Computed values

tetragonal TiNbSb in I4mm was studied in AM05 (remark: doubtful: it includes the strain energy of another functional's geometry), where its enthalpy of formation equals -0.38 eV/atom.
Within vdW-DF3-opt1, trigonal TaSi5C6 in P3m1 is found to have an electronic density of states near the Fermi level (within about 0.4 eV) of 0.180 states/eV per atom.
Within PET-OMat-S (machine-learned potential), tetragonal ScTi5W2Zn4 in I4/mmm is found to have a bulk modulus B_0 of 112 GPa.
Within AM05, tetragonal MgRh2PtB in P4/mmm (remark: without LO-TO splitting) is found to have a top zone-centre optical mode of 659 cm^-1.
Sc2TiS4 in Cmmm was studied in PBEsol+SOC, where its theoretical bandgap energy equals 0.00 eV.
Within HSE06 hybrid DFT, CuHg2BSe4 in I-4 is found to have an enthalpy of formation of -0.25 eV/atom.
ZnCdGe2P3As in P1 was studied in MACE-MPA-0 (machine-learned potential), where its mean atomic volume equals 22.6 Å³ per atom.
Within PET-OMAD-S (machine-learned potential), Ta2VSi2 in P4/mbm is found to have an enthalpy of formation of -0.62 eV/atom.